formula  symmetry  system  theory  remark  result
alpha-quartz SiO2  P3221  S on O's site next to Zr on Si's site, in its lowest form at each charge  DFT-HSE06  not checked against measurements  change in defect formation energy at -1.5% volumetric strain under hydrostatic deformation, charge state 0 136 meV; change in defect formation energy at +1.5% volumetric strain under hydrostatic deformation, charge state 0 -133 meV; change in defect formation energy at -2% biaxial strain in the (001) plane for charge state 0 348 meV; change in defect formation energy at +2% biaxial strain in the (001) plane for charge state 0 -333 meV; E_form(ε = -1%) − E_form(ε = 0), uniaxial σ ∥ [100], q = 0, lowest-energy orientation 12 meV; E_form(ε = +1%) − E_form(ε = 0), uniaxial σ ∥ [100], q = 0, lowest-energy orientation -121 meV
amorphous 10:1:1 indium-gallium-zinc oxide  -  O atom (bonded to 2 In, 1 Ga and 1 Zn; to 3 In and 1 Ga without the defect; 2.74 Å from the defect) at interstitial H (charge -1; as H on metal; nearest metals In at 1.9 Å, In at 2.1 Å, Ga at 2.3 Å, Ga at 2.6 Å and In at 2.8 Å)  DFT-r2SCAN  not checked against measurements; a learned potential made the glass; usually not the lowest form at this charge; without the cell's charged background, about 0.2 eV higher per unit of positive charge; with the core hole its sign may differ  initial-state chemical shift of the O 1s binding energy from its mean in the defect-free film 0.33 eV; O 1s binding energy shift without final-state effects, relative to the same atom in the absence of the defect 0.11 eV
non-crystalline In-Zn oxide of metal composition In:Zn = 1:3  -  O atom (bonded to 1 In and 3 Zn at 1.92 to 2.15 Å), sample 6, generated by quenching, no defect introduced  LAK on r²SCAN geometries  such values missed their lab check; a learned potential made the glass  ¹⁷O NMR quadrupolar coupling parameter C_Q 0.81 MHz
surface reaction CHCHCH_ads → C₂H₂_ads + CH_ads at the Co/Si-terminated (110) surface of CoSi₂  -  -  r²SCAN+rVV10//rev-vdW-DF2  not checked against measurements  ΔE of reaction with adsorbates at infinite separation 0.64 eV
O-vacancy defect near the Hf₀.₅Zr₀.₅O₂(100) (orthorhombic)/Al₂O₃ (amorphous) interface  -  1.3 Å into the amorphous Al2O3 from interface 1, total charge 0, reaction: the O vacancy + H2 → 2 H on its cations  DFT-r2SCAN  one path at one site in one model; the H2 is bound to the site; the reactants have a lower arrangement; not checked against measurements  Ea,fwd 0.10 eV; ΔE = E_final − E_initial -2.08 eV
gaseous La(NH2)(OiPr)2  -  name: amidodiisopropoxolanthanum  ωB97M-V without VV10//ωB97X-D3(BJ)  -  molecular dipole moment 2.22 D
single scandium solute atom on a substitutional site 1.2 Å below the (110) surface of rhodium  -  -  RPBE on rescaled rev-vdW-DF2 geometries  the same calculation in rev-vdW-DF2 missed its lab check on pure metals; reference state: run without spin, though it may be magnetic  impurity segregation energy, E(this site) − E(same site type 5.2 Å deep) -0.31 eV
HZO (HfZrO₄)  Pc  Mg-Si pair (MgHf–SiHf), polar orthorhombic phase, Hf and Zr in alternate (001) planes, charge -1, spin 1/2, about C1 symmetry, nucleus: Mg with 6 O at 2.02 to 2.42 Å, part of the defect, 5.24 Å from the atom with the most spin  DFT-HSE06  this charge is never the stable one; the isotropic part lacks core polarization  principal value of A(²⁵Mg) with the lowest magnitude -0.01 MHz; intermediate-magnitude principal value of the ²⁵Mg hyperfine tensor 0.10 MHz; largest-magnitude principal value of the ²⁵Mg hyperfine tensor 0.11 MHz
zinc-blende SiGe  F-43m  vacancy of Ge next to a vacancy of Ge, an ordered alloy, net spin 0 μB at charge 0 and 1 μB at charge -1  DFT-r2SCAN  the same atoms are lower as another defect; the spin is unsure; may be a broken-symmetry spin state; this method missed its lab check  (0/-) acceptor level above the valence band 0.22 eV; (0/-) acceptor level below the conduction band 0.56 eV
amorphous In-Ga oxide (In:Ga = 2:1)  -  O atom (bonded to 1 In and 2 Ga; to 2 In and 2 Ga without the defect; 3.16 Å from the defect) at two interstitial H from a split H2 (charge 0; as one H on metal and a hydroxyl; the metals nearest to either H are In at 1.7 Å, Ga at 2.5 Å, In at 2.7 Å, In at 2.8 Å and In at 3.0 Å)  DFT-r2SCAN  such values missed their lab check; a learned potential made the glass  ¹⁷O NMR quadrupolar coupling parameter C_Q 5.13 MHz; ηQ 0.69
(CH₃)₂NNH₂* to N(CH₃)₂* + NH₂* conversion on an acac-precovered Mo(110) surface (2.3 acac per nm²)  -  1.75 nm² cell, acac: acetylacetonate  harmonic transition-state theory on optB88-vdW//rev-vdW-DF2  the same calculation in rev-vdW-DF2 missed its lab check on clean surfaces' barriers; the layer has a lower arrangement that the search missed; any barrier to entering the layer is left out; may be too fast, as any rise to the separated fragments isn't counted  log10 of the reactive sticking coefficient at 300 °C, neglecting site blocking by the layer 0.0
amorphous In-Ga oxide (In:Ga = 1:2)  -  O atom (bonded to 3 In and 1 Ga; 3.63 Å from the defect) at interstitial H (charge -1; as a hydroxyl; nearest metals Ga at 2.4 Å, Ga at 2.6 Å, In at 2.6 Å, Ga at 2.7 Å and In at 3.0 Å)  DFT-r2SCAN  not checked against measurements; a learned potential made the glass; metals trap two of the electrons, and in HSE06 such forms are almost never as stable as charge +1; without the cell's charged background, about 0.2 eV higher per unit of positive charge; with the core hole its sign may differ  initial-state chemical shift of the O 1s binding energy from its mean in the defect-free film 0.28 eV; O 1s binding energy shift without final-state effects, relative to the same atom in the absence of the defect 0.26 eV
vertical stack of monolayer SnSe₂ (top) and polar monolayer CuBiP₂Se₆ (bottom)  -  √3×√3-on-1×1 heterostructure, rotation angle θ = 30°, misfit strain in the polar layer, which is polarized away from the SnSe₂ on its Cu-free side  r²SCAN+rVV10  not checked against measurements  valence band maximum relative to the vacuum above (at 0.50 of the way from Γ to M in the supercell's folded zone) -6.100 eV; contribution of layer 1 from the bottom to the valence band maximum 96 %; contribution of layer 2 from the bottom to the valence band maximum 4 %; conduction-band minimum relative to the vacuum above (M point, folded supercell BZ) -5.200 eV; layer 1 character of the conduction-band minimum (bottom layer = 1) 6 %; layer 2 character of the conduction-band minimum (bottom layer = 1) 94 %
IGZO (InGaZnO₄)  -  O primary knock-on atom (PKA), layered, Ga/Zn-ordered structure, axes b < a < c, bonded to 2 Ga and 2 Zn, 182-atom cell at 0 K, kicked about 3° off the line of one of its bonds, towards that neighbour, 3° from pointing at a bonded neighbour, 82° from the c axis, on a line that passes 0.1 Å from the Ga atom 1.9 Å ahead, one trajectory after a recoil of 35.7 eV  HSE06 on r²SCAN geometries  not checked against measurements  stored energy E_stored of the displacement damage after structural relaxation 6.29 eV
aqueous cleavage of the Al-O bond of [Al(OH)3-OSi(OH)3]⁻ (a cluster model of a silicate of Al) by HF with H3O⁺  -  route starting with metal binding of the new group, in 1 M pre-associated etchant with 3 extra explicit solvent waters  LC-ωPBE-D3(BJ)/SMD//B3LYP-D4  this method missed its lab check; includes the metal's uptake of water; the metal may hold too few waters; forms with a further bridge, which can be much lower, were left out  Gibbs free energy of the reactant complex relative to the separated reactants at 25 °C -48.3 kJ mol⁻¹
monoclinic hafnium oxide  P2₁/c  W-O pair (W_Hf–Oᵢ), charge +1, spin 1/2, about C1 symmetry, nucleus: W with 7 O at 1.87 to 2.29 Å, part of the defect, 3.72 Å from the atom with the most spin  PBEsol on HSE06 geometries  transition-metal guests' couplings missed their lab check; this charge is never the stable one; the PAW potential made test molecules' isotropic parts too large; the isotropic part lacks core polarization  ¹⁸³W Fermi contact coupling a_iso -1.19 MHz
Ni3Si  Pm-3m  L12 structure, in tension along [111], other stresses relaxed  DFT-r2SCAN  past the first instability in r2SCAN  lowest vibrational frequency of a small supercell strained 10% in tension (rigid translations removed, imaginary shown as negative) -1.12 THz; lowest vibrational frequency of a small supercell strained 17.5% in tension (rigid translations removed, imaginary shown as negative) -4.44 THz
dissociation of adsorbed Al(dmap)(CH₃) into adsorbed Al(CH₃) and adsorbed dmap on Al-terminated NiAl(100)  -  dmap: 1-dimethylamino-2-propoxide  rev-vdW-DF2  the barrier may be far too high, as the path may not begin at the reactant's lowest pose; DFT didn't follow the whole path  TS Al···O distance (bond cleavage) 2.63 Å; ν‡ (magnitude of the imaginary frequency, fixed slab) 126 cm⁻¹; ZPE correction to the forward barrier -0.04 eV
a 3-atom Zn cluster on Si(111), with one CH3 on each top Si atom  -  lowest flat-lying form  r²SCAN+rVV10  may include a change of the surface itself  closest Zn···Zn contact within the cluster 2.69 Å; min. distance to a surface hydrogen atom 2.93 Å; net atomic charge summed over the cluster, Bader method 0.04 e; cluster net spin magnetic moment from Hirshfeld analysis 0.0 Bohr magnetons; cluster–substrate binding energy excluding the relaxation of the detached cluster (positive = bound) 0.41 eV
N diffusion along the coincidence interface of Rh(111) with O-terminated α-quartz SiO2(0001)  -  matched at 13:4 surface cells, rotated by 13.9°, SiO2 strained by -1.5% and -1.5%  DFT-PBEsol  the same calculation in r2SCAN missed its lab check; an idealized interface; some host atoms leave their sites in the lowest form  diffusion activation energy along [1̄01], including any defect formation 0.90 eV; diffusion activation energy along [12̄1], including any defect formation 0.90 eV; change in diffusion activation energy from bulk to boundary (direction of lowest activation energy) -0.50 eV; Ea,gb(min) − Ea,bulk + ΔE_seg -1.32 eV
sphalerite zinc telluride  -  substitutional Al impurity at the Zn site (AlZn), net charge +1 e  DFT-HSE06  -  direction-independent on-site spring constant k of aluminum 8.4 eV/Å²
amorphous GeSe2  -  reaction Se-Se + H2S → Se-SH + H-Se of one molecule with one Se-Se bond, at one 2.36 Å bond picked as typical, with the attacked Se bonded to 1 Ge and 1 Se, and the leaving Se to 1 Se and 1 Ge at an angle of 101° to the bond, with the molecule beside it, before it reacts  r²SCAN+rVV10  a learned potential made the glass  distance between the attacked and leaving Se atoms 2.35 Å; separation between the Se under attack and the incoming molecule's S 4.05 Å; distance between the attacking molecule's sulfur and the transferring hydrogen 1.35 Å; d(Se_leaving–H_transferred) 4.89 Å
reaction Ir(C2H4)2(Cp)* → Ir(C2H4)2* + (Cp)* on Ir(100)  -  -  r²SCAN+rVV10//rev-vdW-DF2  this method puts whole depositions too far uphill; a bond is so stretched that an adsorbate may be little more than its pieces  ΔE of reaction with adsorbates at infinite separation -4.46 eV
unmodified GaN (101̄0) surface  -  ordered monolayer of the carboxylic acid C13H23F3O2 (R-COOH → RCOO* + H*, R = 12,12,12-trifluorododecyl, H* on a surface anion)  BEEF-vdW on rev-vdW-DF2 geometries  not checked against measurements; a small difference, which magnifies errors  energy change per molecule added on taking the packing density from 2.43 to 3.04 per nm² (negative if energy is released) -4.3 eV; energy change per molecule added on taking the packing density from 3.04 to 4.06 per nm² (negative if energy is released) -2.9 eV
N on O's site with added H near the interface of amorphous Al2O3 on amorphous InGaZn4O7  -  6.4 Å into the amorphous InGaZn4O7 from interface 1  DFT-r2SCAN  one site in one model; the glass itself may hold the carrier; includes a wider rearrangement of the stack; the same calculation in HSE06 missed its lab check  (+5/+3) charge transition level above the VBM of amorphous InGaZn₄O₇ 0.23 eV; (+3/0) charge transition level above the VBM of amorphous InGaZn₄O₇ 0.38 eV
4H-SiC  P63mc  B on C's site next to a vacancy of Si, on the hexagonal site of Si and the quasi-cubic site of C, net spin 2 μB at charge -1 and 1 μB at charge -2  DD-r²SCAN  the same atoms are lower as another defect; such values missed their lab check  lattice relaxation energy in charge state -1, starting from the relaxed structure of charge state -2 0.36 eV; S (q = -1, from the q = -2 geometry) 5.6; effective phonon energy ħΩ in charge state -1, along the -1/-2 configuration coordinate 56 meV; lattice relaxation energy in charge state -2, starting from the relaxed structure of charge state -1 0.37 eV; S (q = -2, from the q = -1 geometry) 5.5; effective phonon energy ħΩ in charge state -2, along the -1/-2 configuration coordinate 59 meV
gaseous GaMe3(py)  -  name: trimethyl(pyridine)gallium  PBE0-D3(BJ)//ωB97X-D3(BJ)  not checked against measurements  vertical ionization energy 8.25 eV; adiabatic ionization potential 7.29 eV; vertical EA 0.19 eV; adiabatic electron affinity 0.63 eV; negative-ion vertical detachment energy 0.87 eV
one Nb atom on substrate-free monolayer 1H-WSe₂ with a W-centred vacancy including three of its first-shell Se atoms (cut from the top face)  -  adsorbed from above  r²SCAN+rVV10  -  net atomic charge of Nb from Bader analysis 1.20 e; Hirshfeld magnetic moment of Nb 0.04 Bohr magnetons; M_tot 1 Bohr magnetons; minimum Nb–Se distance 2.52 Å; minimum Nb–W distance 3.08 Å
reaction Ru(acac)2(CO)2* → Ru(acac)(CO)2* + acac* on Al-terminated RuAl(100) precovered with 11.2 H per nm²  -  1.61 nm² cell, acac: acetylacetonate  harmonic transition-state theory on r²SCAN+rVV10//rev-vdW-DF2  the same calculation in rev-vdW-DF2 missed its lab check on clean surfaces' barriers; any barrier to entering the layer is left out; the saddle is mainly another motion than the bond's breaking; may be too fast, as any rise to the separated fragments isn't counted  log10 of the reactive sticking coefficient at 300 °C, neglecting site blocking by the layer 0.0
Si₃N₄ (amorphous, surface F: 4.3 nm⁻², surface NH: 4.3 nm⁻²)  -  etch step (*N)2(*NH)SiF + F2(g) → (*N)2SiF2···*NHF (F2 adding across the Si-N back bond (to *NH)), the Si of the starting SiFN₃ unit, with bonds of 1.59 Å to F and 1.69, 1.80, 1.84 Å to N, 1.16 nm² cell  RPBE//r²SCAN+rVV10  not checked against measurements; its edge-sharing tetrahedra may be unusually reactive; one patch of a glass that a learned potential made; one site of one small amorphous model; other bonds change too; the surface is metastable, as it has a lower form  ΔE (separated reactants → product) -4.57 eV
oxygen interstitial close to the amorphous HfO₂/amorphous InGaZnO₄ interface  -  1.1 Å into the amorphous HfO2 from interface 2, bonded to 1 Hf + 1 O + 1 Zn at charge +2, bonded to 3 Hf at charge -2  DFT-HSE06  one site in one model  net spin magnetic moment in charge state 0 0.00 Bohr magnetons; nearest-neighbour distance of the O atom (O–O), q = 0 1.435 Å; IAO-based partial atomic charge on O at total charge 0 -0.39 e
w-aluminum nitride  -  O-H pair (O_N–Hᵢ), net spin moment: 0 μB for charge +2, 1 μB for charge +1, metastable defect configuration for charge +2  HISS  one charge is never the lowest (negative U); the pair isn't bound at some charges  ΔQ in the one-dimensional configuration coordinate diagram (+2/+1) 1.93 amu^½ Å; ΔR_max between charge states +2 and +1 1.01 Å